YZn$_2$AlSe$_5$ in R3m; HSE06, on optB86b-vdW's cells; HSE06 band gap change under 1% in-plane tensile strain: 156 meV